Calculated properties

Compound; Symmetry; System; Method; Remark; Result
CuSnO2; P4mm; -; optB88-vdW; doubtful; density of states within about 0.4 eV of the Fermi energy 0.380 states/eV per atom
trigonal GST-147; -; Br_{Te} defect (site 3 of 4), 1 of 21 replaced; DFT (LDA); -; substitution energy -0.44 eV
GaAl5N6; P31m; (10-10) surface, 14.1 Å film; WC; -; calculated smallest valence-to-conduction band gap at the same k-point 3.040 eV
PtNiSi; I-4m2; -; SevenNet-0 (machine-learned potential); -; V/N 14.2 Å^3/atom